{"formula": "Ti3TaSe8", "sg": "R-3m", "xc": "r2SCAN+rVV10", "colour CIELAB (L*)": 63, "colour CIELAB (a*)": 14, "colour CIELAB (b*)": 12, "colour CIELAB (C*)": 18}
{"formula": "Zr4BiSbAs2", "sg": "P-6m2", "xc": "r2SCAN", "colour CIELAB (L*)": 74, "colour CIELAB (a*)": 1, "colour CIELAB (b*)": -2, "colour CIELAB (C*)": 2}
{"formula": "HfPt12In3", "sg": "P4/mmm", "xc": "r2SCAN", "colour CIELAB (L*)": 84, "colour CIELAB (a*)": -6, "colour CIELAB (b*)": 4, "colour CIELAB (C*)": 7}
{"formula": "Y3Al11", "sg": "Immm", "xc": "r2SCAN", "colour CIELAB (L*)": 84, "colour CIELAB (a*)": 0.00, "colour CIELAB (b*)": 0.00, "colour CIELAB (C*)": 0.00}